1. diffusion of the pair of substitutional Ge and a vacancy on Si sites along the Σ7 (321)[-111] symmetric tilt grain boundary in diamond-cubic Si, defect charge state 0: HSE (remark: not checked against measurements) segregation energy from the same defect in bulk Si (negative if bound) -3.24 eV